Calculated properties

We ran DFT-r2SCAN on Hf4NbZn3 (P4/mmm) and found that its mean ε2 over 800–2500 nm (interband only, no Drude term) is 31.

When W10Si3B3 (Fmm2, #42) is calculated with DFT-r2SCAN, the mean ε2 over 800–2500 nm (interband only, no Drude term) is 70.

When LaZn2InAl intermetallic (I-4m2, #119) is calculated with DFT-r2SCAN, the mean ε2 over 800–2500 nm (interband only, no Drude term) is 30.

We ran DFT-r2SCAN on SnNbS2 (P-6m2) and found that its mean ε2 over 800–2500 nm (interband only, no Drude term) is 11.

We ran DFT-r2SCAN on Hf4Ru5In intermetallic (P4/mmm, #123) and found that its mean ε2 over 800–2500 nm (interband only, no Drude term) is 16.

We ran DFT-r2SCAN on Y4Co3Ga16 intermetallic (P4/mmm, #123) and found that its mean ε2 over 800–2500 nm (interband only, no Drude term) is 36.

We ran DFT-r2SCAN on scandium palladium silicide (ScPd5Si) (P4/mmm, #123) and found that its mean ε2 over 800–2500 nm (interband only, no Drude term) is 15.

When Sr5Ge5Si2 (C2/m, #12) is calculated with DFT-r2SCAN, the mean ε2 over 800–2500 nm (interband only, no Drude term) is 15.

We ran DFT-r2SCAN on yttrium iridium germanide (YIr2Ge2) (I4/mmm, #139) and found that its mean ε2 over 800–2500 nm (interband only, no Drude term) is 23.

We ran DFT-r2SCAN on strontium tantalum platinum phosphide (Sr2TaPt7P3) (I-4m2, #119) and found that its mean ε2 over 800–2500 nm (interband only, no Drude term) is 25.

We ran DFT-r2SCAN on Y2Ag2Sn3 intermetallic (Cmcm, #63) and found that its mean ε2 over 800–2500 nm (interband only, no Drude term) is 27.

When scandium zirconium phosphide (Sc4ZrP5) (Immm, #71) is calculated with DFT-r2SCAN, the mean ε2 over 800–2500 nm (interband only, no Drude term) is 11.

When La2Au3Al4Sn (P-4m2) is calculated with DFT-r2SCAN, the mean ε2 over 800–2500 nm (interband only, no Drude term) is 27.

When Y2ZrIn3 intermetallic (P4/mmm, #123) is calculated with DFT-r2SCAN, the mean ε2 over 800–2500 nm (interband only, no Drude term) is 24.

When PtBe12 intermetallic (I4/mmm, #139) is calculated with DFT-r2SCAN, the mean ε2 over 800–2500 nm (interband only, no Drude term) is 23.

We ran DFT-r2SCAN on RhInSn intermetallic (I4/mmm, #139) and found that its mean ε2 over 800–2500 nm (interband only, no Drude term) is 21.